## gaseous TiClBr2, name: dibromochlorotitanium
ωB97X-D3(BJ) results
d(Ti–Cl): 2.187 angstrom
Ti–Br distance (center to ligand): 2.335 angstrom
Br-Ti-Br bond angle: 120 degrees
Br–Ti–Cl angle: 120 degrees

## CHCHCHCC* → CHCHCH* + C2* over the Si-terminated (011) facet of PtSi (b < a < c)
r2SCAN+rVV10//rev-vdW-DF2 results
remark: the same calculation in rev-vdW-DF2 missed its lab check; the surface itself rearranges
Ea from the adsorbed reactant: 2.16 eV

## Pca2₁ Hf0.5Zr0.5O2 with 6.25% Ce on the cation sites, (001) film at -2% biaxial strain, one quasi-random Hf15Zr15Ce2O64 cell, uniform polarization reversal with oxygen crossing the cation planes, through Pbcm
HSE06 on r2SCAN+rVV10 geometries results
remark: not checked against measurements
energy barrier for polarization reversal: 151.3 meV per formula unit

## Be (P6_3/mmc), decohesion between adjacent (01-12) planes, cut between atomic planes 0.44 Å apart
r²SCAN results
decohesion stress at 1.4 Å opening without atomic relaxation: 12.1 GPa
decohesion stress at 1.9 Å opening without atomic relaxation: 5.62 GPa
decohesion stress at 2.6 Å opening without atomic relaxation: 2.65 GPa
decohesion stress at 3.6 Å opening without atomic relaxation: 0.90 GPa

## a (110) superlattice of rutile TiO2 and SnO2, 2 and 1 cation planes in turn, stress-free, space group P2/m, the ideal rutile cell's axes a ≤ b
r2SCAN+rVV10 results
remark: this method missed its lab check; the rutile cell can't hold a distortion that may lower it; undoped rutile TiO2 comes out much too soft
soft-mode wavenumber along a: 215 cm^-1
soft-mode frequency along the b axis: 215 cm^-1
frequency of the soft mode polarized along c: 43 cm^-1
soft-mode fraction of the ionic dielectric tensor component ε_ion,aa: 0.37
fraction of the b-axis ionic permittivity due to the soft mode: 0.37
fractional soft-mode contribution to ε_ion along c: 0.80

## unsupported (001) nanosheet comprising 8 cationic layers of orthorhombic Pca21-HfO2, polar axis c, with 2 × (O replaced by 2 F) on each face per 26 Å² cell, faces named by its polarization as cut
r2SCAN+rVV10 results
remark: not checked against measurements; the film left that phase as it relaxed, and what it became depends on the search
excess energy normalised to surface area, averaged over both sides, taking the crystal and free HF and H2O at 0 K as zero: -1.430 J m-2
energy with respect to the bulk monoclinic (P21/c) phase and isolated HF and H2O molecules at 0 K: -247.5 meV per cation
E_vac at the face with positive polarisation charge referenced to E_vac at the face with negative polarisation charge: 0.00 eV

## amorphous InGaZnO4 (cooled at 270 K/ps), Zn atom (neighbours O at 1.96, 1.99, 2.01 and 2.03 Å; H at 1.79 Å; nearest metal Ga at 3.06 Å; 1.79 Å from the defect) at interstitial H (charge 0; as H on metal; nearest metals Zn at 1.8 Å, Ga at 2.3 Å, Zn at 2.4 Å, Ga at 2.5 Å and Ga at 3.3 Å)
r²SCAN results
remark: a learned potential made the glass; the structure isn't a minimum in HSE06; this form is never the stable one in HSE06
s-channel spin population in the atom's projector augmented-wave sphere: -0.002 electrons
p contribution to the atom's net spin in its projector augmented-wave (PAW) sphere: 0.008 electrons
nd↑ − nd↓ in the atom's PAW sphere: 0.055 electrons

## Pca2₁ ZrO2 with 6.25% Si on the cation sites, (001) film at -1% biaxial strain, one quasi-random Zr30Si2O64 cell, uniform polarization reversal with the polar and spacer layers swapping roles
GGA-PBEsol results
remark: not checked against measurements
energy barrier for polarization reversal: 13.6 meV per formula unit
total energy change on polarization reversal with the dopant configuration frozen: 0.0 meV per formula unit
switched charge density along c divided by two (Ps): 44.5 μC/cm2

## the gas-phase dissociation Si(OMe)2(OtBu)⁻ → Si(OMe)(OtBu) + OCH3⁻
ωB97M-V//ωB97X-D3(BJ) results
remark: not checked against measurements
energy change on dissociation at 0 K: 2.69 eV

## gas-phase reaction Ru(cyclo[CHCHCHCHN])(EtCp) + Si(NH2)4 → Ru(EtCp)(NH2) + Si(NH2)3(cyclo[NCHCHCHCH]), second reactant: a molecular model of an amino group; surface modeled: silicon nitride
transition-state theory with Eckart tunneling on r2SCAN-D4//ωB97X-D3(BJ) results
remark: not checked against measurements; in ωB97M-V at 300 °C it's limited by the products' separation, so only an upper bound
log₁₀ of the rate coefficient in cm³ molecule⁻¹ s⁻¹ at 100 °C in the high-pressure limit: -33.1
log₁₀ of the rate coefficient in cm³ molecule⁻¹ s⁻¹ at 200 °C in the high-pressure limit: -27.8
log₁₀ of the rate coefficient in cm³ molecule⁻¹ s⁻¹ at 300 °C in the high-pressure limit: -24.5
log₁₀ of the rate coefficient in cm³ molecule⁻¹ s⁻¹ at 400 °C in the high-pressure limit: -22.9

## amorphous In-Zn oxide (In:Zn = 1:3), O atom (bonded to 1 In and 3 Zn at 1.97 to 2.11 Å), defect-free, quenched sample 1
HSE06 on r2SCAN geometries results
remark: such values missed their lab check; a learned potential made the glass
¹⁷O quadrupole coupling constant (C_Q): -2.55 MHz

## GaN(0001), with OH on three in four of the top Ga atoms and H2O on the rest, band of the Ga-O stretch of OH2 bonded to Ga (mixed with the torsion of OH bonded to Ga; 3 modes per cell), 1.0 nm² cell
GGA-PBEsol results
remark: not checked against measurements; the slab has an unscreened polarization field
IR intensity per cell with the field normal to the surface: 3.3 km/mol

## neutral Co atom interacting with a neutral Au atom in vacuum, lowest electronic state found, spin-unrestricted
scalar-relativistic r2SCAN results
twice the total spin projection (2S_z) at 0.8 Å: 0.00
twice the total spin projection (2S_z) at 0.9 Å: 0.00
twice the total spin projection (2S_z) at 1 Å: 2
twice the total spin projection (2S_z) at 1.2 Å: 4
twice the total spin projection (2S_z) at 1.3 Å: 2
twice the total spin projection (2S_z) at 1.6 Å: 2

## neutral Fe atom interacting with a neutral Au atom in vacuum, lowest electronic state found, classical scattering by the repulsive part of the potential, by centre-of-mass energy
scalar-relativistic Hartree-Fock results
remark: not checked against measurements
elastic momentum-transfer cross section Qm at 100 eV: 4.57 Å²
elastic momentum-transfer cross section Qm at 300 eV: 2.82 Å²
elastic momentum-transfer cross section Qm at 1000 eV: 1.60 Å²
elastic momentum-transfer cross section Qm at 3000 eV: 0.893 Å²

## amorphous Zn2SiO4 with one added Cu atom, charge +2, Fermi level at mid-gap, mean over cells' lowest sites
r²SCAN results
remark: not checked against measurements; a learned potential made the glass
formation energy in the Cu-rich limit (bulk Cu reference): 0.64 eV
solution energy with a gas-phase Cu atom as reference: -3.26 eV

## Si solute atom in the Σ9 (221)/[1-10] symmetric tilt GB of face-centred cubic Cu, one solute atom per 0.77 nm²
r²SCAN results
remark: this method missed its lab check
min E_seg vs. substitutional solute in bulk Cu (E_seg < 0: segregation favored): -0.22 eV

## GaAl7N8 (Cm), Co(i) center, an ordered alloy
HSE results
remark: a lower state may be missing; a charge may not be stable; this method missed its lab check
highest stable charge state: 3 e

## one Cu atom on a free-standing trigonal-prismatic (1H) WSe2 monolayer missing two adjacent Se atoms from its upper face
RPBE on r2SCAN+rVV10 geometries results
remark: the same calculation in r2SCAN+rVV10 missed its lab check
binding energy at the global-minimum site with respect to the free atom, positive if bound: 2.28 eV
transition-state energy for penetration relative to the free atom: 0.87 eV
energy at the most stable site relative to an adatom on the pristine sheet: -1.83 eV
transition-state energy for passing through the sheet, relative to an adatom on the pristine sheet: 1.32 eV

## diamond cubic Si (Fd-3m), C on Si's site next to interstitial Cu, net spin 1 μB at charge 0 and 0 μB at charge -1, in a metastable form at charge 0
DD-r2SCAN results
remark: one charge is never the lowest (negative U); the pair isn't bound at some charges; such values missed their lab check
classical (Franck-Condon) emission energy for radiative electron capture at charge 0: 0.05 eV
vertical defect-to-conduction-band transition energy, initial charge -1: 0.77 eV
vertical emission energy for recombination of a valence band hole with the defect in charge state -1: 0.38 eV
vertical photoionization energy for hole emission from charge state 0: 1.10 eV

## clean Mo(110) surface, surface Mo atom (bonded to 10 Mo, and to Ru of the adsorbate; level with the adsorbate-free surface's top heavy atom; one of 2 alike) beside intact adsorbed RuCp2, coverage 0.89 per nm²
RPBE ΔSCF on r2SCAN+rVV10 geometries results
remark: its lab check passed, but had no case like this; partly dissociated, with a bond stretched by over 18%
Mo 3d5/2 core-electron binding energy (CEBE) from EF on a scale anchored to one measured line: 227.84 eV
Mo 3d5/2 binding energy shift relative to the substrate peak: -0.06 eV

## amorphous In-Ga-Zn oxide (In:Ga:Zn = 2:1:3), O atom (neighbours Ga at 1.80 Å (which has 3 O), Zn at 1.97 Å (4 O), In at 2.12 Å (6 O); 2.76 Å from the defect) at an O vacancy holding one H (charge 0; as H on metal; the missing O was bonded to 2 In, 1 Ga and 1 Zn; nearest metals Zn at 2.1 Å, In at 2.2 Å, In at 2.2 Å, Ga at 2.2 Å and Zn at 3.4 Å)
r²SCAN results
remark: a learned potential made the glass; this form is never the stable one in HSE06
s-channel spin population in the atom's projector augmented-wave sphere: 0.001 electrons
p contribution to the atom's net spin in its projector augmented-wave (PAW) sphere: 0.044 electrons

## •As≡Ga3 center near the interface of HfO2 on GaAs(110), 1.1 Å into the GaAs from interface 2, the lower (110) face of GaAs against HfO2
HSE results
remark: one site in one model; one charge is only metastable; this method failed its lab check on Si and SiC
ε(+1/0) − E_VBM, GaAs: -0.59 eV
Ec − E(+1/0), GaAs: 1.84 eV
thermodynamic charge-state transition energy (+1/0) measured from the valence band top of amorphous HfO2: 2.52 eV
thermodynamic transition level (+1/0), energy below the conduction band minimum of amorphous HfO2: 3.04 eV

## gaseous PtS, name: platinum monosulfide
r2SCAN-D4//ωB97X-D3(BJ) results
remark: the singlet is spin-contaminated, so the true gap is probably about twice this
electronic energy of the singlet state with respect to the triplet state: 0.23 eV

## bulk solid phase of AlF3 (R-3c), etch reaction AlF3(s) + 2 Hhfac(g) → AlF(hfac)2(g) + 2 HF(g)
r2SCAN+rVV10 results
overall reaction energy per atom removed: 2.36 eV

## Br⁻ formation from gas-phase NbOBr⁻ by neutral loss of NbO
ωB97M-V//ωB97X-D3(BJ) results
remark: not checked against measurements
energy change on dissociation at 0 K: 2.33 eV

## beta-Si3N4 (P6_3/m), O(N)-P(Si) pair, charge +1, spin 1/2, on the N site with 3 Si at a mean 1.73 Å, about Cs symmetry, nucleus: P with 3 N at 1.65 to 1.66 Å, part of the defect and with the most spin
PBEsol on HSE06 geometries results
remark: this charge is never the stable one; the isotropic part lacks core polarization; in a test radical the isotropic part was over 25% off the all-electron value
³¹P Fermi contact hyperfine constant: 1968 MHz
³¹P dipolar HFC A_dip (A∥ = A_iso + 2A_dip): 154 MHz

## aqueous cleavage of the Si-Ge bond of SiH-Ge at a corner of a ten-atom cage cut from silicon and capped with H, as on a (111) face, with Si elsewhere (a cluster model of SiGe) by OH⁻, 3 further explicit waters, etchant at 1 mol/L, an alternative to the lowest path found, associative path
PBE0-D3(BJ)/SMD//B3LYP-D4 results
remark: this method missed its lab check; rough, as a constrained structure stands in for a saddle; ωB97M-V's barriers for Ge and SiGe are far above those from measured etch rates
overall free-energy barrier ΔG‡ (25 °C, largest climb from the reactants or any earlier minimum): 58.2 kJ mol⁻¹

## 4H-SiC (P63mc), B on Si's site next to a vacancy of C, on the hexagonal site of C and the quasi-cubic site of Si, net spin 1 μB at charge 0 and 0 μB at charge -1
DD-r2SCAN results
remark: such values missed their lab check
E_rel (q = 0, from the q = -1 geometry): 0.55 eV
SHR in charge state 0, from the geometry of charge state -1: 15
ħω_eff, charge state q = 0, along the 0/-1 configuration coordinate: 33 meV
E_rel (q = -1, from the q = 0 geometry): 0.40 eV
SHR in charge state -1, from the geometry of charge state 0: 9.7
ħω_eff, charge state q = -1, along the 0/-1 configuration coordinate: 35 meV

## the gas-phase dissociation GeMe(OH)2⁻ → GeMe(OH)⁻ + OH
ωB97M-V//ωB97X-D3(BJ) results
remark: not checked against measurements
energy change on dissociation at 0 K: 4.32 eV

## In-Ga-Zn oxide (amorphous, 10:1:1 metal atomic ratio), O atom (bonded to 3 In; to 3 In and 1 Zn without the defect; 2.76 Å from the defect) at an O vacancy holding one H (charge +1; as H on metal; the missing O was bonded to 3 In; nearest metals In at 2.0 Å, In at 2.3 Å, In at 2.4 Å, In at 3.1 Å and In at 3.6 Å)
r²SCAN results
remark: such values missed their lab check; a learned potential made the glass
¹⁷O quadrupole coupling constant (C_Q): 3.46 MHz
electric-field-gradient (EFG) asymmetry η: 0.09

## Al3Ti (I4/mmm), 0.2 at.% excess Ti, D022 structure
PBEsol + transition-state theory with r2SCAN vibrations results
remark: the same calculation in r2SCAN missed its lab check on diffusion in compounds
activation energy for net-transport (non-tracer) diffusion of whole formula units in the basal plane at 300 °C: 3.06 eV
log10[Df.u. (cm² s⁻¹)] for net mass transport, not tracer diffusion, at 100 °C, ⊥ c: -43.9
log10[Df.u. (cm² s⁻¹)] for net mass transport, not tracer diffusion, at 300 °C, ⊥ c: -29.5
log10[Df.u. (cm² s⁻¹)] for net mass transport, not tracer diffusion, at 400 °C, ⊥ c: -25.5

## clean W(100) surface, one impact of a neutral 25 eV He atom, incident along the normal, on a line that passes 1.27 Å from W at the top and 1.01 Å from W 1.5 Å below the top, slab at 0 K, depths below the host's highest atom, negative above it
r2SCAN molecular dynamics results
remark: one trajectory, not a mean
E_kin,proj(t = 0.4 fs): 24.96 eV
E_kin,proj(t = 2.2 fs): 24.84 eV
E_kin,proj(t = 4.1 fs): 24.55 eV
E_kin,proj(t = 6 fs): 23.76 eV
E_kin,proj(t = 8 fs): 20.71 eV
E_kin,proj(t = 10.1 fs): 17.90 eV